We ran LDA on the (010) surface of Sc2NiAs (space group Amm2) (5.5 Å film) (remark: doubtful: it includes the strain energy of another functional's geometry) and found that its surface energy is 1.86 J/m2.

When the (110) surface plane of InCuPtHf (space group F-43m) (6.8 Å thick film) is calculated with HSEsol+SOC (remark: doubtful: it includes the strain energy of another functional's geometry), the surface energy is 1.81 J/m2.

We ran r²SCAN+rVV10 on the (100) surface plane of Ni2Si (space group P4/nmm) (11.9 Å thick film) and found that its surface energy is 2.31 J/m2.

When the (010) surface plane of Bi2CaO4 (space group Fdd2) (6.0 Å thick film) is calculated with PBEsol, the surface energy is 0.51 J/m2.

We ran r²SCAN+D4 on the (11-20) surface plane of ordered In0.75Ga0.25P0.25As0.75 (space group P3m1) (8.4 Å thick film) and found that its surface energy is 0.62 J/m2.

When the (010) surface of ScNbP (space group Pnma) (5.3 Å film) is calculated with r2SCAN, the surface energy is 2.16 J/m2.

When the (001) surface plane of CdSe (space group P42/mnm) (4.3 Å thick film) is calculated with N12 (remark: doubtful: it includes the strain energy of another functional's geometry), the surface energy is 0.21 J/m2.

When the (010) surface plane of InZn3Ca2 (space group Cm) (4.5 Å thick film) is calculated with optPBE-vdW (remark: doubtful: it includes the strain energy of another functional's geometry), the surface energy is 0.85 J/m2.

We ran r2SCAN on the (110) surface of Fe6CoPt2Ni (space group P4mm) (5.8 Å film) and found that its surface energy is 2.34 J/m2.

We ran LDA on the (010) surface plane of VMgO3 (space group Cmcm) (20.3 Å thick film) (remark: doubtful: it includes the strain energy of another functional's geometry) and found that its surface energy is 0.90 J/m2.

We ran r2SCAN on the (001) surface plane of ordered Sc0.75Al0.25N (space group Pmmn) (12.3 Å thick film) and found that its surface energy is 2.80 J/m2.

When the (010) surface plane of ZnSiO3 (space group Pnc2) (3.6 Å thick film) is calculated with HSE06, the surface energy is 1.01 J/m2.

We ran r2SCAN on the (100) surface plane of Au3Pt (space group I4/mmm) (8.2 Å thick film) and found that its surface energy is 1.30 J/m2.

We ran PBEsol on the (010) surface plane of PbLi2O3 (space group C2/c) (9.3 Å thick film) and found that its surface energy is 1.41 J/m2.

When the (100) surface plane of AuNiBaP (space group P4/nmm) (5.8 Å thick film) is calculated with HSE06 (remark: doubtful: it includes the strain energy of another functional's geometry), the surface energy is 0.76 J/m2.

We ran HSE06 on the (100) surface of Cu2SiSe3 (space group Cmc21) (11.5 Å film) and found that its surface energy is 0.14 J/m2.

We ran r2SCAN on the (100) surface plane of SnAu2Lu2 (space group P42/mnm) (11.6 Å thick film) and found that its surface energy is 1.35 J/m2.

We ran SevenNet-l3i5 (machine-learned potential) on the (010) surface plane of CdLiCsO2 (space group P-1) (16.9 Å thick film) and found that its surface energy is 0.39 J/m2.

When the (11-20) surface plane of SnBa3N (space group P63/mmc) (11.3 Å thick film) is calculated with PBEsol, the surface energy is 0.50 J/m2.

We ran HSE12 on the (11-20) surface of SrGaSiH (space group P3m1) (8.3 Å film) (remark: doubtful: it includes the strain energy of another functional's geometry) and found that its surface energy is 0.89 J/m2.

We ran r²SCAN+SOC on the (101) surface of SrCa2Au3 (space group P4/mmm) (6.9 Å film) and found that its surface energy is 0.81 J/m2.

We ran BEEF-vdW on the (100) surface plane of Sn3K2Te5 (space group C2/m) (6.8 Å thick film) (remark: doubtful: it includes the strain energy of another functional's geometry) and found that its surface energy is 0.19 J/m2.

When the (100) surface plane of SnV5 (space group Cmmm) (8.7 Å thick film) is calculated with HSE06 (remark: doubtful: it includes the strain energy of another functional's geometry), the surface energy is 2.39 J/m2.

We ran HSE06 on the (100) surface plane of AgYSSe (space group P21) (12.5 Å thick film) and found that its surface energy is 0.49 J/m2.